Formula	Symmetry	System	Method	Remark	Energy of formation [eV per atom]
CoIr₂Ru₃	C2/m, no. 12	-	DFT (PBEsol)	-	0.05
GeSi	I4̄m2, no. 119	-	RPBE	doubtful: it includes the strain energy of another functional's geometry	0.37
La₄O₃Te₃	P2/m, no. 10	-	DFT (PBEsol)	-	-2.22
MoSeTe₃W	-	free-standing 2D crystal	PET-OMat-S (machine-learned potential)	-	-0.28
HgIn₂S₄	P4̄2m, no. 111	-	DFT-LDA	doubtful: it includes the strain energy of another functional's geometry	-0.58
T2 phase B₂SiW₅	-	-	SevenNet-l3i5 (machine-learned potential)	-	-0.29
Bi₂Cl₈Hg₃S₂	C2/m, no. 12	-	PBE+D3	doubtful: it includes the strain energy of another functional's geometry	-0.83
O₃PbRu	I4/mcm, no. 140	-	AM05	doubtful: it includes the strain energy of another functional's geometry	-1.01
Co₃Pd	Cmmm, no. 65	-	DFT (PBE)	-	0.09
CdS₂Zn	F4̄3m, no. 216	-	MACE-MPA-0 (machine-learned potential)	-	-0.70
AgMn₂Te₄	Fd3̄m, no. 227	-	DFT (PBEsol)	-	-0.11
Br₉Cs₃Gd₂	R3̄c, no. 167	-	PBE+U	-	-2.25
RhSe₂	P6₃/mmc, no. 194	-	PBE+D3(BJ)	-	-0.14
CuSe₈Tl₅	P4̄2m, no. 111	-	DFT (PBEsol)	-	-0.15
GaIn₂N₅Sc₂	R3m, no. 160	-	TPSS	doubtful: it includes the strain energy of another functional's geometry	-0.68
NbS₅Ta	P2/m, no. 10	-	DFT (PBEsol)	-	-0.65
Sr2CaTa3O9	P4/mmm	-	DFT (PBEsol)	-	-2.93
Al₂COV₄	P3̄m1, no. 164	-	DFT (PBEsol)	-	-0.82
SSe₃Ti₂	P3m1, no. 156	-	PBE+D3(BJ)	-	-1.20
Hf₂PtSn₂Te₁₀	P3m1, no. 156	-	SCAN	doubtful: it includes the strain energy of another functional's geometry	-0.47
NbO₆Sr₂Ti	P4/mmm, no. 123	-	optB88-vdW	-	-3.46
GeHf₂Ni₂Si	Pmn2₁, no. 31	-	DFT-LDA	-	-0.90
Ca2ScNbO6	P4/mmm	-	DFT (PBEsol)	-	-3.09
TiSiC2	P63mc	-	DFT (PBE)	-	-0.11
GeSi5	P3m1	-	DFT (r2SCAN)	-	0.01
STeW	P3̄m1, no. 164	P3̄m1-type order, 15% pairs of dissimilar atoms	SCAN	doubtful: it includes the strain energy of another functional's geometry	-0.34
FeTe₂Zr₆	P6̄2m, no. 189	-	DFT (PBEsol)	-	-0.61
BCuS₂	Amm2, no. 38	-	rev-vdW-DF2	-	-0.30
MoW	P4/mmm, no. 123	-	PBE+rVV10L	doubtful: it includes the strain energy of another functional's geometry	0.00
CoFeMnSi	I4̄, no. 82	-	DFT (PBE)	-	-0.21
HfMo₂Si₄Zr	Pmm2, no. 25	-	DFT (PBE)	-	-0.32
AsGa2AlN4	P-4m2	-	DFT (PBEsol)	doubtful	-0.30